DFT results

formula & symmetry & functional & volume per atom [Å^3/atom] \\
\hline
NaCa$_3$Mg$_3$FeSi$_8$O$_{24}$ & P2 & r²SCAN+U & 11 \\
Tl$_2$CdMnBr$_6$ & R-3 & r²SCAN+U+rVV10 & 30 \\